gallium orthoarsenate (GaAsO4) (space group C2/m) by PBEsol → formation energy per atom -1.46 eV/atom; vs measured: GaAsO4 (P3121): formation enthalpy = -240.6 kcal/mol (298 K)
InAl4Sb4As (space group I-4) by PET-OMAD-S+D3(BJ) (machine-learned potential) → formation energy per atom -0.08 eV/atom
Ca2Ti2O5 (space group Pmmm) by PBEsol (remark: doubtful: it relaxed to a cell whose proportions differ from the given one's by over 8%) → formation energy per atom -3.00 eV/atom
MgCdHgTe3 (space group C222_1) by r²SCAN → formation energy per atom -0.60 eV/atom